Computed values

Crystal, System, Theory, Remark, Relative activation energy for vacancy hopping vs W (barrier difference less binding) [eV]
Y atom occupying an W site in amorphous W₅₀Si₂₀N₃₀, unweighted average over sites, DFT-r2SCAN, not checked against measurements; a learned potential made the glass; some hops end in hardly any well; some hops differ from the host atom's; only 2 sites gave a value; sites were chosen for an easy hop of the host's atom, -0.63
Hf atom occupying an W site in amorphous Ni₅₅W₄₅, unweighted average over sites, PBEsol on r2SCAN geometries, the same calculation in r2SCAN missed its lab check; a learned potential made the glass; only 1 site gave a value; sites were chosen for an easy hop of the host's atom, -0.88
In atom occupying an W site in amorphous WSi₂, unweighted average over sites, PBEsol on r2SCAN geometries, not checked against measurements; a learned potential made the glass; some hops differ from the host atom's; only 1 site gave a value; sites were chosen for an easy hop of the host's atom, -2.29
Ag atom occupying an W site in amorphous WN, unweighted average over sites, PBEsol on r2SCAN geometries, not checked against measurements; a learned potential made the glass; only 1 site gave a value; sites were chosen for an easy hop of the host's atom, -1.24